When AlCrO5Sr2 (Ima2, #46) is calculated with r2SCAN meta-GGA, the net magnetization is 0.00 μ_B/atom.
When Ac2Pd2Pb (P4/mbm) is calculated with r2SCAN meta-GGA, the shear modulus G is 26 GPa and the Young's modulus is 70 GPa.
We ran r2SCAN meta-GGA on ThSiS4 (I41/acd) and found that its E_form is -1.53 eV atom⁻¹.
When Hg2SO3F4 (P21/c) is calculated with HSE06+D3, the computed bandgap energy is 2.81 eV.